When the (10-10) surface of Sc3IrGa3Si2 [P-62m] (ending in Sc over Si) is calculated with r2SCAN, the scalar surface stress ½ Tr f (positive if tensile) is 1.4 N/m.

When the (100) face of RhY6Te2 [Pnma] (YTe-terminated, with Y beneath) is calculated with r2SCAN+rVV10, the scalar surface stress ½ Tr f (positive if tensile) is 0.1 N/m.

We ran r2SCAN on the (0001) face of AlSc2 [P63/mmc] (terminated by half a plane of Sc, with ScAl beneath) and found that its scalar surface stress ½ Tr f (positive if tensile) is 0.6 N/m.

We ran r2SCAN on the (110) surface of MgNi2O4 [I41/a] (ending in half a plane of Mg over O) and found that its scalar surface stress ½ Tr f (positive if tensile) is 1.5 N/m.

We ran r2SCAN on the (001) face of Pd3B [Pnma] (B-terminated, with Pd beneath) and found that its scalar surface stress ½ Tr f (positive if tensile) is 0.5 N/m.

We ran r2SCAN+rVV10 on the (111) face of BiTh [Pm-3m] (terminated by half a plane of Bi, with Th beneath) and found that its scalar surface stress ½ Tr f (positive if tensile) is 1.2 N/m.

We ran r2SCAN on the (10-10) face of Ti3Hf2N4 [P-3m1] (terminated by Hf (out of HfTiN), with TiN (out of HfTiN) and TiN2 beneath) and found that its scalar surface stress ½ Tr f (positive if tensile) is 0.5 N/m.

We ran r2SCAN on the (10-11) surface of Ba2CaPt7B2 [R-3m] (ending in half a plane of Ca over Pt) and found that its scalar surface stress ½ Tr f (positive if tensile) is 2.4 N/m.

We ran r2SCAN on the (100) face of CrNb2B2 [P4/mbm] (terminated by half a plane of Cr, with B beneath) and found that its scalar surface stress ½ Tr f (positive if tensile) is 2.6 N/m.

We ran r2SCAN on the (101) face of Mn3As2 [C2/m] (terminated by half a plane of Mn, with half a plane of Mn, As, As, 2 Mn, half a plane of Mn, half a plane of Mn and As beneath) and found that its scalar surface stress ½ Tr f (positive if tensile) is 0.7 N/m.

We ran r2SCAN on the (100) face of tetragonal silver tantalate (O-terminated, with AgTaO beneath) and found that its scalar surface stress ½ Tr f (positive if tensile) is 3.2 N/m.

When the (110) face of MgLi2Br4 [Cmmm] (terminated by half a plane of Li, with 2 Br beneath) is calculated with r2SCAN, the scalar surface stress ½ Tr f (positive if tensile) is -0.2 N/m.

When the (001) face of AlPdPt2 [Fmmm] (terminated by half a plane of PtPd, with PtAl beneath) is calculated with r2SCAN, the scalar surface stress ½ Tr f (positive if tensile) is 1.1 N/m.

We ran r2SCAN on the (010) face of Ba2F5 [Ibam] (F-terminated, with Ba beneath) and found that its scalar surface stress ½ Tr f (positive if tensile) is -0.3 N/m.

When the (0001) surface of AgZnScF6 [P-31c] (ending in half a plane of Ag over 3 F) is calculated with r2SCAN, the scalar surface stress ½ Tr f (positive if tensile) is -0.5 N/m.

We ran r2SCAN on the (112) face of Zn7AgSr2 [P-4m2] (terminated by 2 Zn, with Sr2AgZn3 beneath) and found that its scalar surface stress ½ Tr f (positive if tensile) is 0.4 N/m.